DFT results

We ran LAK on a neutral vacant Zn site (Va_Zn) in MgZnO2 (space group R3m) (28-atom cell) and found that its cell spin magnetic moment is 2 Bohr magnetons and its maximum spin magnetic moment on a single atom is 0.300 Bohr magnetons.

We ran r²SCAN+rVV10 on Ta substituting for W in WMoSe3Te (space group P3m1) (1 in 4) (remark: doubtful: the moment doesn't fit the electron count, so bands are partly filled on this k-mesh) and found that its cell spin magnetic moment is 0.625 Bohr magnetons and its maximum spin magnetic moment on a single atom is 0.118 Bohr magnetons.

We ran DFT (PBEsol) on the neutral Y self-interstitial (Y_i) in YScSiO5 (space group C2) (32-atom cell) and found that its cell spin magnetic moment is 1 Bohr magnetons and its maximum spin magnetic moment on a single atom is 0.253 Bohr magnetons.

When a neutral vacant N site (Va_N) (site 2 of 4) in tin nitride (Sn3N4) (space group P31c) (28-atom cell) is calculated with DFT-LDA (remark: doubtful), the cell spin magnetic moment is 0.287 Bohr magnetons and the maximum spin magnetic moment on a single atom is 0.060 Bohr magnetons.

When B replacing Si (B_Si) (4-fold site) in Ge3Si3N8 (space group Imm2) (1 in 6) is calculated with revTPSS (remark: doubtful: the moment doesn't fit the electron count, so bands are partly filled on this k-mesh), the cell spin magnetic moment is 0.502 Bohr magnetons and the maximum spin magnetic moment on a single atom is 0.043 Bohr magnetons.

When Bi replacing Se (Bi_Se) (site 1 of 2) in a sheet of Ga3Te2Se (16.7% Bi) is calculated with PBE0@PBE (remark: doubtful), the cell spin magnetic moment is 1 Bohr magnetons.

When a neutral vacant Nb site (Va_Nb) in Li2TaNbO6 (space group R3) (40-atom cell) is calculated with DFT (PBEsol), the cell spin magnetic moment is 5 Bohr magnetons and the maximum spin magnetic moment on a single atom is 0.818 Bohr magnetons.

We ran DFT (PBEsol) on a neutral Zn vacancy (site 3 of 3) in 6H-ZnS (space group P63mc) (36-atom cell) (remark: doubtful) and found that its cell spin magnetic moment is 0.125 Bohr magnetons and its maximum spin magnetic moment on a single atom is 0.019 Bohr magnetons.

When a neutral F interstitial in GaIn3O6 (space group R3) (40-atom cell) is calculated with DFT (PBEsol), the cell spin magnetic moment is 1 Bohr magnetons and the maximum spin magnetic moment on a single atom is 0.136 Bohr magnetons.

When N replacing O (N_O) (3-fold site) in BaCaTi2O6 (space group Amm2) (1 in 18) is calculated with DFT (PBEsol), the cell spin magnetic moment is 1 Bohr magnetons and the maximum spin magnetic moment on a single atom is 0.465 Bohr magnetons.

When a neutral Cd vacancy in CdIn2Se4 (space group P-42m) (28-atom cell) is calculated with DFT (PBE), the cell spin magnetic moment is 2 Bohr magnetons and the maximum spin magnetic moment on a single atom is 0.207 Bohr magnetons.

We ran DFT (PBE) on Te substituting for Cl (7-fold site) in Cs2LiCl3 (space group P21/m) (1 in 12) and found that its cell spin magnetic moment is 1.006 Bohr magnetons and its maximum spin magnetic moment on a single atom is 0.431 Bohr magnetons.